Computed values

| Crystal | Space group | Case | Functional | Remark | Result |
|---|---|---|---|---|---|
| Hf2Ni4ZnAl | P-3m1 | (11-20) surface, 10.1 Å film | PBEsol | - | E_vac − EF 4.48 eV |
| Cs2AgGaCl6 | Fm-3m | (110) surface, 14.3 Å film | vdW-DF3-opt2 | - | electron affinity χ 5.24 eV |
| Al2SiS | No. 122 | (110) facet, d_slab = 7.8 Å | SCAN+rVV10 | doubtful: it includes the strain energy of another functional's geometry | surface formation energy 0.94 J/m^2 |
| MgNi3 | P63/mmc | (0001) surface, 8.2 Å film | v2-sregTM | - | near-Fermi-level density of states (DOS, window half-width ≈ 0.2 eV) 0.894 states/eV per atom; spin polarisation in the vicinity of the Fermi level -59.97 %; largest single-site spin moment (m_max) 0.543 μB |
| L12 Ni3In | - | - | PBEsol+SOC | - | near-Fermi-level density of states (DOS, window half-width ≈ 0.4 eV) 1.199 states/eV per atom; largest single-site spin moment (m_max) 0.237 μB; magnitude of the largest atomic orbital magnetic moment 0.020 μB |
| CdVO3 | No. 62 | (100) facet, d_slab = 7.1 Å | r²SCAN+D3(BJ) | - | surface formation energy 0.95 J/m^2 |
| MoMn2B4 | No. 71 | (100) facet, d_slab = 7.5 Å | HSE06 | - | near-Fermi-level density of states (DOS, window half-width ≈ 0.2 eV) 0.218 states/eV per atom; spin polarisation in the vicinity of the Fermi level 5.49 %; largest single-site spin moment (m_max) 3.295 μB |
| Pt6Ir4AlCo | No. 38 | - | PBEsol | not the ground state | net spin moment 0.21 μB per atom |